Simulation summary

the reaction Ni(tmeda)Cl2* → Ni(CH3N(CH3)CH2CHN(CH3)CH3)Cl2* + H* on Al-terminated NiAl(100), tmeda: tetramethylethylenediamine
functional: rev-vdW-DF2
remark: this method missed its lab check; the barrier may be far too high, as the path may not begin at the reactant's lowest pose; it probably has a faster way to split
intrinsic activation energy of the surface step, from the adsorbed reactant: 1.49 eV
transition-state level on the energy profile, with the gas-phase reactant as zero: -3.72 eV